At the GGA-PBEsol level, a film, in (010) orientation, of Al2Ti (t ≈ 12 Å, outermost Al atoms replaced with Ni) shows a density of states N(E) averaged over approximately EF ± 0.2 eV of 0.774 states/eV per atom.
According to AM05, dizirconium silicide (I4/mcm, tetragonal) has a density of states N(E) averaged over approximately EF ± 0.2 eV of 0.501 states/eV per atom.
According to LDA, the (11-20) surface of AuLuGe (P6_3mc, hexagonal) (d_slab = 4.3 Å) has a density of states N(E) averaged over approximately EF ± 0.2 eV of 0.442 states/eV per atom.
According to LDA, the (110) surface of L10 AuPd (P4/mmm, tetragonal) (d_slab = 6.0 Å) (remark: doubtful) has a density of states N(E) averaged over approximately EF ± 0.2 eV of 1.052 states/eV per atom.
According to r²SCAN, the (110) surface of W6Ti (C2/m, monoclinic) (d_slab = 8.6 Å) has a density of states N(E) averaged over approximately EF ± 0.2 eV of 0.741 states/eV per atom.
According to GGA-PBE, the (100) surface of InAg3 (C2/m, monoclinic) (d_slab = 10.1 Å) (remark: doubtful) has a density of states N(E) averaged over approximately EF ± 0.2 eV of 0.298 states/eV per atom.
At the LDA level, the (010) surface of NiPdGe2 (Pmc2_1, orthorhombic) (d_slab = 5.9 Å) shows a density of states N(E) averaged over approximately EF ± 0.2 eV of 0.535 states/eV per atom.
At the GGA-PBE level, the (110) surface of PtMnSb (F-43m, cubic) (d_slab = 4.4 Å) shows a density of states N(E) averaged over approximately EF ± 0.2 eV of 0.728 states/eV per atom, a near-EF spin polarization of 46.41 % and a largest single-site spin moment (m_max) of 3.985 Bohr magnetons.